Simulation summary

HSE06 at r2SCAN's lattice predicts that a Se vacancy next to a Li-for-Zn substitution (VSe–LiZn) in zinc blende ZnSe (F-43m) (charge state +1, C_3v symmetry) (remark: the structure may be metastable in r2SCAN) has a ⟨d(Li–Se)⟩ (defect Li, 3 neighbors, 64-site cell, 1 k-point) of 2.415 Å.